Computed values

With r2SCAN meta-GGA, we obtain for GePd4Si3Sr2 (space group P-4m2, No. 115) a mean Bader basin volume (Sr) of 17.4 Å³, a mean Bader basin volume (Pd) of 21.2 Å³, a mean Bader basin volume (Ge) of 17.8 Å³ and a mean Bader basin volume (Si) of 16.9 Å³.

Calculations on strontium metaphosphate (space group P-1, No. 2) with r2SCAN meta-GGA yield a mean Bader basin volume (Sr) of 18.3 Å³, a mean Bader basin volume (P) of 2.9 Å³ and a mean Bader basin volume (O) of 17.0 Å³.

With r2SCAN+rVV10, we obtain for thallium magnesium protactinium telluride (Tl3Mg2PaTe6) (space group C2/m, No. 12) a mean Bader basin volume (Tl) of 31.7 Å³, a mean Bader basin volume (Mg) of 7.0 Å³, a mean Bader basin volume (Pa) of 22.1 Å³ and a mean Bader basin volume (Te) of 42.9 Å³.

With r2SCAN+U, we obtain for potassium platinum neptunium oxide (K2PtNp3O12) (space group R-3m, No. 166) a mean Bader basin volume (K) of 24.8 Å³, a mean Bader basin volume (Pt) of 12.3 Å³, a mean Bader basin volume (Np) of 14.2 Å³ and a mean Bader basin volume (O) of 16.4 Å³.

Calculations on hafnium nickel zinc nitride (Hf2NiZnN) (space group P4/nmm, No. 129) with r2SCAN meta-GGA yield a mean Bader basin volume (Hf) of 13.2 Å³, a mean Bader basin volume (Ni) of 16.5 Å³, a mean Bader basin volume (Zn) of 12.7 Å³ and a mean Bader basin volume (N) of 13.3 Å³.

Calculations on intermetallic LaScRu (space group P4/nmm, No. 129) with r2SCAN meta-GGA yield a mean Bader basin volume (La) of 24.8 Å³, a mean Bader basin volume (Sc) of 12.6 Å³ and a mean Bader basin volume (Ru) of 32.9 Å³.

With r2SCAN+rVV10, we obtain for Ba2SiTe4 (space group Pnma) a mean Bader basin volume (Ba) of 30.3 Å³, a mean Bader basin volume (Si) of 14.5 Å³ and a mean Bader basin volume (Te) of 46.1 Å³.

With r2SCAN+rVV10, we obtain for C22H22N4NiO4 (space group P-1, No. 2) a mean Bader basin volume (N) of 17.8 Å³, a mean Bader basin volume (H) of 6.6 Å³, a mean Bader basin volume (Ni) of 8.8 Å³, a mean Bader basin volume (C) of 10.2 Å³ and a mean Bader basin volume (O) of 13.8 Å³.

Calculations on potassium samarium iridium oxide (K2Sm2IrO7) (space group R-3c, No. 167) with r2SCAN meta-GGA yield a mean Bader basin volume (K) of 17.3 Å³, a mean Bader basin volume (Sm) of 15.6 Å³, a mean Bader basin volume (Ir) of 10.3 Å³ and a mean Bader basin volume (O) of 13.8 Å³.

Calculations on Y2ScIn (space group P4/mmm) with r2SCAN meta-GGA yield a mean Bader basin volume (Y) of 21.9 Å³, a mean Bader basin volume (Sc) of 21.6 Å³ and a mean Bader basin volume (In) of 43.1 Å³.

Calculations on intermetallic Sr2Au15Sn2 (space group R-3m, No. 166) with r2SCAN meta-GGA yield a mean Bader basin volume (Sr) of 18.5 Å³, a mean Bader basin volume (Au) of 20.7 Å³ and a mean Bader basin volume (Sn) of 22.2 Å³.

With r2SCAN+rVV10, we obtain for thallium plutonium selenide (TlPuSe4) (space group P4/nbm, No. 125) a mean Bader basin volume (Tl) of 31.3 Å³, a mean Bader basin volume (Pu) of 20.4 Å³ and a mean Bader basin volume (Se) of 27.7 Å³.

With r2SCAN+rVV10, we obtain for C18H15AlCl3P (space group P-1) a mean Bader basin volume (Al) of 4.8 Å³, a mean Bader basin volume (C) of 11.8 Å³, a mean Bader basin volume (P) of 13.2 Å³, a mean Bader basin volume (H) of 6.8 Å³ and a mean Bader basin volume (Cl) of 35.6 Å³.

Calculations on Cs3P2S8Sm (space group P21/c, No. 14) with r2SCAN+rVV10 yield a mean Bader basin volume (Cs) of 36.9 Å³, a mean Bader basin volume (Sm) of 17.8 Å³, a mean Bader basin volume (P) of 9.9 Å³ and a mean Bader basin volume (S) of 31.1 Å³.

Calculations on intermetallic LaAu3Ga7 (space group R-3c, No. 167) with r2SCAN meta-GGA yield a mean Bader basin volume (La) of 21.3 Å³, a mean Bader basin volume (Au) of 23.9 Å³ and a mean Bader basin volume (Ga) of 16.2 Å³.

With r2SCAN+rVV10, we obtain for cadmium(II) selenide (space group Pm-3n, No. 223) a mean Bader basin volume (Cd) of 23.4 Å³ and a mean Bader basin volume (Se) of 37.2 Å³.